First-principles data

Within r2SCAN+rVV10, SnInAgTe4 in I-4 (T = 300 K) is found to have an intragrain lattice thermal conductivity along a for a grain size of 100 nm of 1.4 W/(m·K), a single-grain lattice thermal conductivity κl (b axis, 100 nm grain) of 1.4 W/(m·K) and an intragranular κ_lat along the c axis (grain size 100 nm) of 1.2 W/(m·K).
Within r2SCAN with spin–orbit coupling, electron transport in RhPrC2 in Amm2 (remark: The undoped crystal's own electrons and holes change the coefficient by 10 μV/K or more up to 10²¹ per cm³ at 300 K, up to 10²¹ at 600 K and up to 10²¹ at 900 K, and the second set's often at heavier doping and lower temperature too. Those values hang on the overlap, and on giving electrons and holes the same relaxation time. r2SCAN can close a real gap) is found to have a Seebeck coefficient at 900 K and a carrier concentration of 1e+18 cm⁻³ of -18 μV/K, a Seebeck coefficient at 900 K and a carrier concentration of 1e+19 cm⁻³ of -18 μV/K, a Seebeck coefficient at 900 K and a carrier concentration of 1e+20 cm⁻³ of -19 μV/K and a Seebeck coefficient at 900 K and a carrier concentration of 1e+21 cm⁻³ of -23 μV/K.
Within r²SCAN, Hf2Ba3O5S2 in I4/mmm (T = 600 K) is found to have a phonon frequency below which 50% of the heat is carried for a grain size of 100 nm of 85 cm-1 and a phonon frequency below which 90% of the heat is carried for a grain size of 100 nm of 288 cm-1.
CdAg2GeTe3Se in Cm was studied in r2SCAN+rVV10, where its arithmetic mean of the phonon frequencies equals 112 cm-1, its Debye temperature from the mean phonon frequency equals 215 K, its widest gap in the phonon density of states equals 41 cm-1, its zero-point vibrational energy (ZPVE) equals 20.8 meV/atom and its specific heat at constant volume at 298 K equals 0.224 J/(g K).
Within PBEsol with spin–orbit coupling, InIrRuHf in F-43m is found to have a ρ(300 K) of 15.0 μΩ-cm.
YKS2 in R-3m was studied in r2SCAN+rVV10, where its centroid of the K-projected phonon DOS equals 131 cm-1, its centroid of the Y-projected phonon DOS equals 149 cm-1 and its centroid of the S-projected phonon DOS equals 222 cm-1.
Within r²SCAN, NbRuSr2O6 in I4/m (T = 600 K) is found to have a lattice thermal conductivity (κl) along [100] of 2.3 W/(m·K), a lattice thermal conductivity κl in the b direction of 2.3 W/(m·K) and a c-axis lattice thermal conductivity of 2.6 W/(m·K).
Within r2SCAN+U+rVV10, CdCl2-type NiI2 in R-3m (remark: without LO-TO splitting) is found to have a maximum zone-center phonon frequency (no LO-TO splitting) of 183 cm-1.
Electron transport in cubic TiRb2F6 in Fm-3m was studied in HSE06 with spin–orbit coupling (remark: The electrons are so heavy that they may hop rather than move in bands, which the calculation assumes), where its Seebeck coefficient at 900 K and a carrier concentration of 1e+18 cm⁻³ equals -902 μV/K, its Seebeck coefficient at 900 K and a carrier concentration of 1e+19 cm⁻³ equals -704 μV/K, its Seebeck coefficient at 900 K and a carrier concentration of 1e+20 cm⁻³ equals -505 μV/K and its Seebeck coefficient at 900 K and a carrier concentration of 1e+21 cm⁻³ equals -305 μV/K.
Within r²SCAN, BeZn3S4 in R3m (remark: signs depend on the cell's orientation) is found to have a 33 component of the linear electro-optic tensor r of 1.47 pm/V, a 22 component of the linear electro-optic tensor r of 0.90 pm/V, a 51 component of the linear electro-optic tensor r of -0.65 pm/V and a 13 component of the linear electro-optic tensor r of -0.62 pm/V.
SnAlAgSe4 in I-4 (T = 300 K) was studied in r2SCAN+rVV10, where its lattice thermal conductivity (κl) along [100] equals 1.9 W/(m·K), its lattice thermal conductivity κl in the b direction equals 1.9 W/(m·K) and its c-axis lattice thermal conductivity equals 2.1 W/(m·K).
CaNi(CO3)2 in R-3 was studied in r2SCAN+U, where its rms displacement of O along c at 298 K equals 0.111 Å and its root-mean-square displacement of oxygen perpendicular to the c axis at 298 K equals 0.087 Å.